Within PBE, ordered Si0.5Ge1.5N2O (P1, triclinic) (remark: doubtful) is found to have a hole effective mass (harmonic mean over directions) of 2.565 m_e.
Within rev-vdW-DF2, a 2D slab of ordered SnS0.5Se0.5 (Amm2, orthorhombic) (3 layers) (remark: doubtful) is found to have a hole effective mass (harmonic mean over directions) of 0.140 m_e.
Within vdW-DF-cx, a 2D slab of TlAlBr4 (C2/m, monoclinic) (2 layers) (remark: doubtful) is found to have a hole effective mass (harmonic mean over directions) of 0.726 m_e.
Within optB88-vdW, Sb2S3 (R-3m) (remark: doubtful: the gap is so narrow that the bands may be inverted) is found to have a hole effective mass (harmonic mean over directions) of 0.214 m_e.
A 2D slab of 4H-CdI2 (P6_3mc, hexagonal) (2 layers) was studied in LDA, where its hole effective mass (harmonic mean over directions) equals 0.596 m_e.
A 2D slab of CdCl2 (R-3m, rhombohedral) (5 layers) was studied in PBE+D3(BJ) (remark: doubtful), where its hole effective mass (harmonic mean over directions) equals 4.879 m_e.
A 2D slab of BiTeI (P6_3mc, hexagonal) (2 layers) was studied in r2SCAN+D3(BJ), where its hole effective mass (harmonic mean over directions) equals 0.907 m_e.
rhombohedral SbI3 was studied in TASK, where its hole effective mass (harmonic mean over directions) equals 4.085 m_e.
Within PBEsol, CaY2TeSe3 (Pm, monoclinic) is found to have a hole effective mass (harmonic mean over directions) of 0.330 m_e, a G_VRH of 27.36 GPa, a VRH-averaged elastic modulus E of 67.36 GPa, a highest Γ-point phonon frequency of the simulation cell of 223.4 cm-1, a ΔH_mix relative to CaY2Te4 (P2/m) and CaY2Se4 (P2/m) of 7.501 meV atom⁻¹ and a Poisson's ratio (Voigt–Reuss–Hill average) of 0.231.
Within r2SCAN+D3(BJ), HfSSe (Cm, monoclinic) (remark: doubtful) is found to have a hole effective mass (harmonic mean over directions) of 0.317 m_e.
MnP2SnS6 (C2, monoclinic) was studied in r2SCAN+rVV10 (remark: doubtful), where its hole effective mass (harmonic mean over directions) equals 0.904 m_e.
In2AlPAs2 (Cm) was studied in PBEsol+D3(BJ), where its hole effective mass (harmonic mean over directions) equals 0.082 m_e.
Sn3GeSi8 (C2) was studied in r²SCAN, where its hole effective mass (harmonic mean over directions) equals 0.159 m_e and its ΔH_mix relative to GeSi2 (I-4m2) and SnSi2 (I-4m2) equals 9.069 meV atom⁻¹.
A sheet of HfZrS4 (P2/m) (2 layers) was studied in PBE+D3(BJ), where its hole effective mass (harmonic mean over directions) equals 0.259 m_e.
Within PBE, ordered Hf0.5Zr0.5O2 (P2_1, monoclinic) (remark: doubtful) is found to have a hole effective mass (harmonic mean over directions) of 2.452 m_e.
Zn6Se2STe3 (P31m, trigonal) was studied in WC, where its hole effective mass (harmonic mean over directions) equals 0.249 m_e, its G_VRH equals 24.39 GPa, its VRH-averaged elastic modulus E equals 65.18 GPa, its highest Γ-point phonon frequency of the simulation cell equals 326.2 cm-1 and its ΔH_mix relative to Zn2SeTe (P3m1) and Zn2STe (P3m1) equals -3.095 meV atom⁻¹.
Within revPBE, NaBiZr2O6 (C2/m, monoclinic) is found to have a hole effective mass (harmonic mean over directions) of 1.849 m_e.
Within PBE, ordered PbHf0.75Zr0.25S3 (Pm, monoclinic) is found to have a hole effective mass (harmonic mean over directions) of 0.543 m_e.
A sheet of ZnSn3O4 (I4mm) (2 layers) was studied in PBE+D3(BJ)+U, where its hole effective mass (harmonic mean over directions) equals 1.094 m_e.
Within PBE, BaSrTiSnO6 (F-43m, cubic) (remark: doubtful) is found to have a hole effective mass (harmonic mean over directions) of 1.125 m_e.
Within PBE+D3(BJ), a 2D slab of ordered MoSe1.25S0.75 (Cm, monoclinic) (1 layer) is found to have a hole effective mass (harmonic mean over directions) of 0.643 m_e.
Within PBE+D3(BJ), ordered InTe0.5Se0.25S0.25 (Pm, monoclinic) is found to have a hole effective mass (harmonic mean over directions) of 0.134 m_e, a G_VRH of 12.96 GPa, a VRH-averaged elastic modulus E of 33.13 GPa, a highest Γ-point phonon frequency of the simulation cell of 263.3 cm-1, a ΔH_mix relative to In4Se3S (Pm) and In4Te3S (Pm) of -0.860 meV atom⁻¹ and a Poisson's ratio (Voigt–Reuss–Hill average) of 0.279.
Within MS2, InGa5P3SbAs2 (Pm, monoclinic) is found to have a hole effective mass (harmonic mean over directions) of 0.167 m_e.
Within PBEsol, Y4O3S3 (Pm, monoclinic) (remark: doubtful) is found to have a hole effective mass (harmonic mean over directions) of 1.234 m_e.
Within LDA, ZrS2 (Pca2_1, orthorhombic) is found to have a hole effective mass (harmonic mean over directions) of 0.362 m_e.
ScCdInO4 (R3m, rhombohedral) was studied in LDA, where its hole effective mass (harmonic mean over directions) equals 2.019 m_e, its G_VRH equals 37.99 GPa, its VRH-averaged elastic modulus E equals 105.6 GPa, its second-order elastic constant C11 equals 227.8 GPa and its second-order elastic constant C12 equals 152.3 GPa.
A 2D slab of epsilon-GaSe (2 layers) was studied in GLLB-SC, where its hole effective mass (harmonic mean over directions) equals 2.067 m_e.
Within LDA, BN (P-6m2) (remark: doubtful) is found to have a hole effective mass (harmonic mean over directions) of 0.874 m_e.
Within PBEsol, CaMgCo4S8 (F-43m, cubic) (remark: doubtful) is found to have a hole effective mass (harmonic mean over directions) of 1.722 m_e.
ordered Cd0.75Zn0.25Se0.5Te0.5 (Cmm2, orthorhombic) was studied in PBEsol, where its hole effective mass (harmonic mean over directions) equals 0.139 m_e, its G_VRH equals 16.66 GPa, its VRH-averaged elastic modulus E equals 44.85 GPa, its Poisson's ratio (Voigt–Reuss–Hill average) equals 0.346, its longitudinal sound velocity vl (polycrystalline) equals 3.507 km s⁻¹ and its speed of sound (shear waves, polycrystal) equals 1.702 km s⁻¹.
Within PBE, CaMgNi4O8 (I-4, tetragonal) (remark: doubtful: the gap is so narrow that the bands may be inverted) is found to have a hole effective mass (harmonic mean over directions) of 2.109 m_e.
Cs2SiCl3F3 (Fmm2, orthorhombic) was studied in r²SCAN, where its hole effective mass (harmonic mean over directions) equals 1.537 m_e.